Simulation summary

K₃NaS₂O₈ (No. 164), +2.4% biaxial strain in the (10-10) plane, other dimensions held by rSCAN → theoretical bandgap 5.97 eV